{"formula": "copper (Cu)", "sg": "Fm-3m", "case": "atomic S adsorbate on the (111)-oriented surface, unreconstructed vicinal (557), A-type steps, 12.4 Å terraces, one S per 7.6 Å of step, S in an hcp site at the step, bound to 2 edge and 1 terrace Cu atoms", "xc": "DFT-PBEsol", "height relative to the unrelaxed step edge [Å]": 1.54, "lateral position relative to the bulk-terminated step edge (lower-terrace side positive) [Å]": -0.65, "shortest sulfur-copper distance [Å]": 2.18}